- LaPt3Al2 (P6/mmm): PBEsol lattice parameter a 5.591 angstrom, c-axis length 3.958 angstrom, crystal density 12.06 g/cc, avg. NN distance r_NN 2.666 angstrom, Pt–neighbour distance averaged over the 8 closest atoms 2.675 angstrom
- GaAuBi2 (R3m), at 6 GPa: r2SCAN lattice parameter a 4.097 angstrom, c-axis length 23.57 angstrom, crystal density 9.957 g/cc, avg. NN distance r_NN 2.654 angstrom, shortest Au–neighbor distance in the first coordination shell 2.688 angstrom, maximum distance from Au to its first-shell neighbors 2.724 angstrom